First-principles data

With rev-vdW-DF2, we obtain for a vacancy of Mo in free-standing monolayer MoS2 (2H) under 2% biaxial compression a thermodynamically stable charge state with the Fermi level at mid-gap of 0.00 e.
With hybrid DFT (HSE06), we obtain for interstitial Mn inside the layer in free-standing monolayer 2H-WSe2 a thermodynamically stable charge state with the Fermi level at mid-gap of 0.00 e, a stable charge state, max. of 1 e and a lower limit of the stable charge-state range of -1 e.